With r²SCAN+D3(BJ), we obtain for Bi2 Na2 O2 S1 Se1 (P4mm) a lowest Γ-point phonon frequency excluding acoustic modes (imaginary reported as negative) of -28.22 cm⁻¹.